Calculated properties

A Zn atom (bonded to 4 O at 1.94 to 2.14 Å) in amorphous InGaZnO4 (cooled at 270 K/ps) (defect-free, quenched sample 3) was studied in r²SCAN with semicore states (remark: such values missed their lab check; a learned potential made the glass), where its ⁶⁷Zn quadrupole coupling C_Q (eQV_zz/h) equals 16.4 MHz.